Calculated properties

Calculations on monoclinic Gd4VO4Se4 (space group C2/m) with r2SCAN (remark: the magnetic order is undecided) yield a net spin moment of 0.08 Bohr magnetons per atom.
With r2SCAN, we obtain for Ca2PtZn2As3 (space group P63/mmc) a net spin moment of 0.00 Bohr magnetons per atom.
Calculations on trigonal Cd2Pd(BF4)2F6 (space group P-3) with r2SCAN+rVV10 yield a net spin moment of 0.00 Bohr magnetons per atom.
With r2SCAN+U, we obtain for rhombohedral Mn2Si3O(PO4)6 (space group R-3) a net spin moment of 0.00 Bohr magnetons per atom.
Calculations on tetragonal Li2FeO2 (space group P42/nmc) with r2SCAN+U yield a net spin moment of 0.00 Bohr magnetons per atom.
With r2SCAN, we obtain for monoclinic Rh2InAs (space group P21/c) a net spin moment of 0.00 Bohr magnetons per atom.
With r2SCAN, we obtain for orthorhombic Cd3Sb2O6 (space group Pbam) a net spin moment of 0.00 Bohr magnetons per atom.
Calculations on tetragonal BaIr2Zn2 (space group I4/mmm) with r2SCAN yield a net spin moment of 0.00 Bohr magnetons per atom.
Calculations on BaCu2ThS4 (space group C2/m) with r2SCAN yield a net spin moment of 0.00 Bohr magnetons per atom.
Calculations on orthorhombic Sc12Co2IrSnSi2 (space group Immm) with r2SCAN yield a net spin moment of 0.00 Bohr magnetons per atom.
Calculations on NaRh4Ga2Bi2 (space group P4/mmm) with r2SCAN yield a net spin moment of 0.00 Bohr magnetons per atom.
With r2SCAN, we obtain for orthorhombic Ce2Ir3Al9 (space group Cmcm) a net spin moment of 0.00 Bohr magnetons per atom.
With r2SCAN, we obtain for HfTa9O25 (space group P-1) (remark: the magnetic order is undecided) a net spin moment of 0.03 Bohr magnetons per atom.
With HSE06+D3, we obtain for monoclinic BiInF8 (space group P21/c) a net spin moment of 0.00 Bohr magnetons per atom.
With r2SCAN+rVV10, we obtain for tetragonal barium tritelluride (space group P-421m) a net spin moment of 0.00 Bohr magnetons per atom.
Calculations on rhombohedral BiRhO3 (space group R3c) with r2SCAN yield a net spin moment of 0.00 Bohr magnetons per atom.